DFT results

Compound & Space group & Method & Result \\
\hline
Ca₂Pd₃Cu & No. 166 & r2SCAN+rVV10 & shear modulus 42 GPa; Young's modulus 110 GPa \\
ScWB₄ (211) surface & No. 55 & DFT (r2SCAN) & surface energy 2.4 J/m² \\